Task: estimate the HSE06 result for germanium diffusion via the Si¹⁺-O-Si⁴⁺ pathway in Si(110)/SiO<sub>2</sub> interface model A (across path 28, ∠Si-O-Si = 150°).
Answer: ΔE of the hop 1.09 eV

Task: estimate the r2SCAN (VASP, relaxed) result for the Si<sub>0.5</sub>Ge<sub>0.5</sub>/amorphous Ti<sub>0.50</sub>(Si,Ge)0.50 interface (sample 17) with C in place of Si at site 1 of layer 2 (neighboring atoms: 2 Ge and 2 Si).
Answer: segregation energy E<sub>seg</sub> from the bulk -0.21 eV, change in electron Schottky barrier height 0.008 eV and dopant-induced volume change -18.4 Å3

Task: estimate the r2SCAN result for substitutional Se on Ge site 3 of plane 3, with 3 Ge and 1 Si nearest neighbors, in sample 4 of an amorphous Ti<sub>0.62</sub>(Si,Ge)0.38 contact to Si<sub>0.5</sub>Ge<sub>0.5</sub>.
Answer: dopant-induced volume change 1.70 Å3, residual energy following removal of the dopant impurity 3e-05 eV and unrecovered volume change after removing the dopant (magnitude) 0.0048 Å3

Q: What does r2SCAN give for the copper Σ5(310) boundary with an interstitial sulfur impurity at site #1?
A: The volume expansion per unit boundary area is 0.894 Å and the GB resistance-area product (RA) is 0.917 fΩ m².

Q: What does HSE06 + spin-orbit coupling give for B for Si in plane 1 (site 3, with 2 Ti, 2 Ge and 2 Si as neighbours) at a contact of amorphous Ti0.33(Si,Ge)0.67 on Si0.5Ge0.5, sample 4?
A: The segregation energy E<sub>seg</sub> from the bulk is -0.59 eV and the change in electron Schottky barrier height is 0.100 eV.

Q: What does r2SCAN (CP2K, on a learned potential's structure, basis: DZVP) give for C hopping along Si²⁺-O-Si⁴⁺ at a Si(110)/SiO2 interface, model A (across 2: Si-O-Si 128°) at -0.1% strain?
A: The E<sub>m</sub> is 0.96 eV.

Task: estimate the the mean of r2SCAN and BEEF-vdW result for O<sub>2</sub> on a Rh monolayer on Re(0001) with 1/4 ML of preadsorbed O.
Answer: O<sub>2</sub> dissociation activation energy E<sub>a</sub> 0.00 eV, dissociative adsorption energy of O<sub>2</sub> -1.74 eV and work function of the surface without the incoming O<sub>2</sub> 5.95 eV

Task: estimate the LDA (CP2K, on a learned potential's structure, transmission mesh ang: 130) result for a Σ3(111) grain boundary in Mo with O for its tight atom.
Answer: GB resistance-area product (RA) 1.031 fΩ m²

Task: estimate the r2SCAN (VASP, on a learned potential's structure, cutoff ev: 600, mesh: 3) result for the Si atom jump along Si(0)–Si(2+)–O (entry 32, d(Si–Si) = 2.36 Å, θ(Si–O–Si) = 142°) in Si(001)/SiO<sub>2</sub> interface model A.
Answer: ΔE of the hop 0.09 eV

Q: What does r2SCAN (our DFT code) give for O/Os(1 ML)/Au(111) (ε = -3%)?
A: The oxygen adsorption energy (θ = 1/4 ML) is -3.89 eV.

Task: estimate the MP2 (PySCF) result for H<sub>3</sub>Si–Cl bond activation via Ga(OH) insertion.
Answer: binding energy (BE) of the intermediate complex 12.98 kJ mol⁻¹

Task: estimate the MP2 (Psi4, basis: jun-cc-pV(Q+d)Z) result for the insertion of SiH2 into H3C-SiH3.
Answer: ΔE‡_ins 36.69 kJ mol⁻¹